Simulation summary

Formula & System & Method & Remark & Result \\
\hline
gaseous SbCl2(NCO) & name: dichloro(isocyanato)antimony & B2GP-PLYP-D3(BJ)//ωB97X-D3(BJ) & not checked against measurements & vertical ionization energy 10.83 eV; adiabatic IE 10.19 eV; electron affinity (vertical) 0.43 eV; EA (adiabatic) 1.94 eV; negative-ion vertical detachment energy 3.57 eV \\
bromine atom replacing selenium in a free-standing 2H-WSe$_2$ monolayer & - & dielectric-dependent range-separated hybrid r2SCAN & - & equilibrium charge state at midgap 1 e; maximum stable charge state 1 e; most negative stable charge state -1 e \\